Calculated properties

C2H4 precursor or reactant on an unpassivated monoclinic ZrO2(-111) surface, coverage 0.75 per nm², intact; r2SCAN+rVV10; shortest bond from adsorbate C to surface Zr 2.94 Å; largest change in C-C bond length on adsorption 0.008 Å; largest change in C-H bond length on adsorption 0.003 Å
MeCp adsorbed on Si-terminated ZrSi2(021) (axes c < a < b); rev-vdW-DF2; shortest bond from adsorbate C to surface Zr 2.80 Å; shortest bond from adsorbate C to surface Si 1.98 Å; longest C-C bond length within the adsorbate 1.49 Å